{"compound": "amorphous SiO2 surface with an OH density of 4.1 nm⁻²", "system": "MoO2Cl2 adsorbed on a full inhibitor layer of methanesulfonic acid (bound by MeSO3H + OH* → CH3SO3* + H2O; 3.4 per nm²), less one molecule per cell,, in-plane cell area 1.45 nm², pressure of the gas 10 Pa", "method": "transition-state theory on HSE06-D3(BJ)//r2SCAN+rVV10", "remark": "not checked against measurements; one patch of a glass that a learned potential made; the slab has a lower form; with estimated vibrations", "log10(equilibrium coverage) of the molecularly adsorbed species at 400 °C, as a fraction of sites and with reactions neglected": -7.1}